DFT results

[scalar-relativistic Hartree-Fock] single gas-phase pair of neutral Xe and Ta atoms, lowest state found, referenced to the free atoms (remark: not checked against measurements): interaction energy (0.4 Å apart) = 8463.6 eV, interaction energy (0.45 Å apart) = 5849.0 eV, interaction energy (0.5 Å apart) = 4179.5 eV, interaction energy (0.6 Å apart) = 2297.2 eV, interaction energy (0.7 Å apart) = 1322.7 eV, interaction energy (0.8 Å apart) = 790.7 eV
[optB88-vdW//rev-vdW-DF2] layer of adsorbed NH2 on aluminum-terminated Al3Ti (110), in-plane cell area 1.4 nm² (remark: not checked against measurements; the surface itself rearranges): mean formation energy per adsorbate (8.6 per nm², against NH3(g) and H2(g)) = -0.87 eV, mean formation energy per adsorbate (10.0 per nm², against NH3(g) and H2(g)) = -0.85 eV, mean formation energy per adsorbate (11.4 per nm², against NH3(g) and H2(g)) = -0.83 eV
[ωB97M-V//ωB97X-D3(BJ)] gas-phase dissociative ionization e⁻ + GaMe3(OMe2) → GaMe2(OMe2)⁺ + CH3 + 2 e⁻ (remark: not checked against measurements): thermochemical threshold energy at 0 K = 8.18 eV
[CCSD(T)//ωB97X-D3(BJ)] gas-phase ion-pair formation e⁻ + ZnHMe → ZnMe⁺ + H⁻ + e⁻ (remark: not checked against measurements): thermochemical threshold energy at 0 K = 9.92 eV
[RPBE//rev-vdW-DF2] the reaction AlH2Cl* → AlH2* + Cl* on Al/Ir-terminated IrAl(110) (remark: a bond is so stretched that an adsorbate may be little more than its pieces): activation barrier from the adsorbed reactant = 1.07 eV
[rev-vdW-DF2] SiHCH2CHCH2 adsorbate on PtSi(011) with Si termination, indexed with axes b < a < c (remark: this method missed its lab check): formation energy (against CH4(g), SiH4(g) and H2(g)) = 1.15 eV
[HSE06] diamond cubic Si (Fd-3m), Ru at an interstitial site (Ru_i), most favourable atomic arrangement for each defect charge: transition level above the valence band top at a hydrostatic volume change of -1.5% (0/-1) = 1.105 eV, transition level above the valence band top at a hydrostatic volume change of +1.5% (0/-1) = 1.159 eV
[HSE06-D3(BJ)//r2SCAN+rVV10] clean GaN(11-20), reaction GaH(g) → GaH* (adsorption of a growth species), 1.14 nm² cell (remark: not checked against measurements): adsorption energy (negative if bound) = -2.66 eV
[optB88-vdW//rev-vdW-DF2] CH2CHCHCHO + O → CH2CHCHCO + OH reaction with all species adsorbed on Ru(0001) (remark: the same calculation in rev-vdW-DF2 missed its lab check): activation barrier from the separately adsorbed reactants = 1.49 eV
[r2SCAN+rVV10//rev-vdW-DF2] MoBr3 adsorbed on Mo(110) precovered with 5.3 I per nm², 1.12 nm² cell (remark: the same calculation in rev-vdW-DF2 missed its lab check on clean surfaces; the layer rearranges into a higher form than its reference, and a lower one may exist): adsorption energy (negative if bound) = -3.79 eV
[r2SCAN] layered hexagonal (held flat) GaN with La on 16.7% of the cation sites, clamped to the wurtzite phase's (0001) plane at -3% biaxial strain, one quasi-random Ga40La8N48 cell (remark: not checked against measurements): lattice constant a = 3.222 Å, lattice constant c = 6.324 Å
[r2SCAN with half a core hole] InGaZnO4 in the amorphous state, O atom (neighbours Zn at 1.96 Å (which has 4 O), In at 2.10 Å (6 O), In at 2.11 Å (6 O), Zn at 2.25 Å (5 O)), quenched structure 8, no defects, broadening of 1 eV, energy axis shifted so the ZnO peak matches experiment (remark: such values missed their lab check; a learned potential made the glass): onset of the O K-edge absorption (where the cross-section reaches 0.25 Mb) = 531.39 eV, centroid of the O K-edge absorption (over 528 to 548 eV) = 538.95 eV, peak energy of the O K-edge absorption (1st of 4 peaks) = 533.5 eV, peak energy of the O K-edge absorption (2nd of 4 peaks) = 538.6 eV, peak energy of the O K-edge absorption (3rd of 4 peaks) = 541.7 eV, peak energy of the O K-edge absorption (4th of 4 peaks) = 545.8 eV
[r2SCAN-D4//ωB97X-D3(BJ)] gas-phase dissociative electron attachment e⁻ + InMe2(NH2) → InMe(NH2) + CH3⁻ (remark: not checked against measurements): thermochemical threshold energy at 0 K = 2.57 eV
[dielectric-dependent range-separated hybrid r2SCAN] S_P in free-standing monolayer phosphorene (remark: such values missed their lab check): transition level above valence band (+1/0) = 0.54 eV, transition level below conduction band (+1/0) = 1.62 eV, transition level relative to the vacuum level (+1/0) = -5.22 eV, transition level above valence band (0/-1) = 1.79 eV, transition level below conduction band (0/-1) = 0.36 eV, transition level relative to the vacuum level (0/-1) = -3.97 eV
[HSE06-D3(BJ)//r2SCAN+rVV10] amorphous HfO2 with 6.7 OH per nm², tetrakis(dimethylamido)hafnium adsorbed on a full inhibitor layer of butylphosphonic acid (bound by BuPO3H2 + OH* → PC4H10O3* + H2O; 3.3 per nm²), 1.19 nm² cell (remark: not checked against measurements; one patch of a glass that a learned potential made): molecular adsorption energy (negative if bound) = -0.80 eV
[r2SCAN] Y,Ce-codoped m-ZrO2 (P21/c), 6.25% Y and 3.12% Ce per cation site, compensating V_O on 1.56% of O sites, no applied stress, one SQS realization with cell contents Zr29Y2CeO63: mean static permittivity (at fixed strain) = 20.6, lowest principal static permittivity (at fixed strain) = 17.5, middle principal static permittivity (at fixed strain) = 21.5, highest principal static permittivity (at fixed strain) = 22.9
[HSE06 on r2SCAN geometries] indium gallium oxide (amorphous, 2 In per 1 Ga), O atom (bonded to 2 In and 2 Ga; 3.63 Å from the defect) at an O vacancy holding two H (charge +2; as one H on metal and a hydroxyl; the missing O was bonded to 3 In and 1 Ga; nearest metals In at 2.1 Å, Ga at 2.1 Å, In at 2.4 Å, In at 2.6 Å and In at 3.3 Å) (remark: such values missed their lab check; a learned potential made the glass): quadrupole coupling C_Q of ¹⁷O = 2.75 MHz
[ωB97M-V//r2SCAN+rVV10] AlCl3 adsorbed on bare tetragonal SrTiO3(001), SrO-ended, coverage 0.83 per nm², intact (remark: not checked against measurements; the real surface's reconstruction is left out): adsorption energy (against half a free Al2Cl6 molecule) = -3.90 eV
[HSE06] monoclinic ZrO2 (P21/c), vacancy of O next to a vacancy of Zr, charge -1, spin 1/2, on the O site with 3 Zr at a mean 2.09 Å, about C1 symmetry, nucleus: Zr with 7 O at 2.05 to 2.27 Å, 4.63 Å from the atom with the most spin (remark: this charge is never the stable one; the isotropic part lacks core polarization): axial ⁹¹Zr hyperfine coupling b (A∥ = a + 2b) = -0.82 MHz
[r2SCAN] a regular Al-O bond near the interface of Al2O3 on As-terminated In0.5Ga0.5As(001), 1.0 Å into the amorphous Al2O3 from interface 1, the upper As-terminated (001) face of In0.5Ga0.5As against Al2O3, total charge 0, reaction: Al-O + H2O → Al-OH + H-O (remark: one path at one site in one model; the bonds that change differ from those named; the reactants have a lower arrangement; not checked against measurements): forward barrier = 1.00 eV, reaction energy (final less initial state) = -1.72 eV
[B2GP-PLYP-D3(BJ)//ωB97X-D3(BJ)] gas-phase dissociative ionization e⁻ + PGMEA → CH3OCH2CHCH3 + OAc⁺ (rearranged) + 2 e⁻, parent molecule: 1-methoxy-2-propyl acetate (remark: this method's mean absolute error is over its lab check's limit): thermochemical threshold energy at 0 K = 11.36 eV
[ωB97M-V/C-PCM//B3LYP-D4] cleavage of the Si–Ge bond by HF in water for the SiH2(OH)-Ge(GeH3)3 cluster model of SiGe, 3 extra explicit H2O, [etchant] = 1 M, associative pathway (remark: this method missed its lab check; ωB97M-V's barriers for Ge and SiGe are far above those from measured etch rates): Gibbs energy barrier at 25 °C (largest rise from the reactants or any minimum reached first) = 69.8 kJ/mol, log10 of the Eyring rate per bond in s⁻¹ (25 °C, 1 mol/L of etchant) = 0.6
[transition-state theory on PBE0-D3(BJ)] gas-phase reaction SiH3(nBu) → SiH4 + C4H8, C4H8: 1-butene (remark: not checked against measurements): log10 of the high-pressure rate constant in s⁻¹ (200 °C) = -20.4, log10 of the high-pressure rate constant in s⁻¹ (300 °C) = -14.6, log10 of the high-pressure rate constant in s⁻¹ (400 °C) = -10.5
[r2SCAN] excess fluorine atom in a-TiN, avg. over cells, w/o ZPE (remark: not checked against measurements; a cell of the glass isn't fully settled; a most stable site has a host atom moved to another place, and a lower one may have been missed; for H in metallic glasses such barriers are mostly above the measured ones; a learned potential made the glass): activation energy of diffusion = 2.91 eV
[RPBE on r2SCAN+rVV10 geometries] one Cr atom on free-standing monolayer 1T-PtSe2 with one Se vacancy in the upper face (remark: not checked against measurements): barrier to pass through the sheet from where it lands (from above) = 1.78 eV, barrier to pass through the sheet from where it lands (from below) = 0.28 eV
[r2SCAN] low quartz (SiO2), substitutional Gd on the Si site (GdSi): distance from the Gd atom to its nearest neighbour, O (charge 0) = 2.06 Å, displacement of the Gd atom from the lattice site (charge 0) = 0.27 Å, distance from the Gd atom to its nearest neighbour, O (charge -1) = 2.10 Å, displacement of the Gd atom from the lattice site (charge -1) = 0.27 Å
[r2SCAN] Si-substituted InGaZnO4 (R3m, 11.1% of the In sublattice, 1.4×10²¹ cm⁻³), layered Ga/Zn ordering, periodically repeated neutral impurities, r2SCAN lattice of the pure host crystal, spin-orbit coupling not included (remark: not checked against measurements): band velocity relative to the undoped band's (corrected for the array's band folding, at the Fermi surface) = 0.98, spectral weight kept by the unfolded band (at the Fermi surface) = 95 %, share of the band on Si (at the Fermi surface) = 1.0 %, share of the band on the replaced atom before doping (at the Fermi surface) = 3.0 %
[r2SCAN+rVV10//rev-vdW-DF2] fragmentation of Ir(211)-bound BH2OC(CF3)(CHC(CF3)(O)) into BH2 and hexafluoroacetylacetonate (hfac) adsorbates, hfac: hexafluoroacetylacetonate (remark: the same calculation in rev-vdW-DF2 missed its lab check; a lower path, on which other bonds change too, may exist; the barrier may be far too high, as the path may not begin at the reactant's lowest pose; further bonds break past the saddle): energy of the transition state relative to the gas-phase reactant = -2.56 eV
[DD-r2SCAN] rutile SnO2 (P42/mnm), substitutional Mg on the Sn site (MgSn), most favourable atomic arrangement for each defect charge (remark: not checked against measurements): relaxation volume (charge -2, Fermi level at the valence band top) = 1.8 Å³, relaxation volume (charge -2, Fermi level at the conduction band bottom) = -15.5 Å³, slope of the formation energy with tensile biaxial strain in the (001) plane (charge -2, Fermi level at the valence band top) = -54 meV/%, slope of the formation energy with tensile strain under uniaxial stress along [100] (charge -2, Fermi level at the valence band top) = -11 meV/%
[optB88-vdW//rev-vdW-DF2] CH2CHC/ScSi(010) (Sc/Si-terminated, axis convention c < a < b) (remark: the same calculation in rev-vdW-DF2 missed its lab check): formation energy (against CH4(g) and H2(g)) = 3.15 eV
[transition-state theory on r2SCAN+rVV10] hydroxylated hexagonal La2O3(0001), with 10.0 OH per nm², reaction OH* + BuSH → SBu* + H2O (BuSH = butanethiol), 1.20 nm² cell, gas at 10 Pa (remark: this method missed its lab check on sticking probabilities; an upper limit; no saddle was found; the slab has a lower form; the surface has many forms, and lower ones may exist): log10 of the reaction probability per collision (250 °C) = -0.1
[CCSD(T)//ωB97X-D3(BJ)] reaction of ZnCl2 with CH3OH to form Zn(CH3O)Cl and HCl in the gas phase: reaction enthalpy at 298 K = 90.5 kJ/mol